Simulation summary

1. Mg substituting for Si at the (131) twin boundary in C54 TiSi2, most stable site, one solute atom per 0.73 nm², with a the shortest axis and c the longest: r2SCAN meta-GGA nearest Si neighbor distance of the Mg solute 2.61 Å, nearest Ti neighbor distance of the Mg solute 2.78 Å, atoms-in-molecules (AIM) charge of the Mg solute atom 1.55 e, atomic volume of the Mg solute (Voronoi) 15.2 Å3